According to DFT (r2SCAN), Te_O in baddeleyite-type hafnium oxide (on the O site with 4 Hf neighbours at a mean 2.20 Å, net spin 1 μB at charge +5 and 0 μB at charge +4, in a metastable form at charge +4) (remark: it has rearranged away from the named sites; one charge is never the lowest (negative U); an unsure charge correction) has a generalised configuration coordinate offset ΔQ between the +5 and +4 charge states of 2.87 amu^½ Å and a peak atomic displacement for the +5/+4 charge-state pair of 0.20 Å.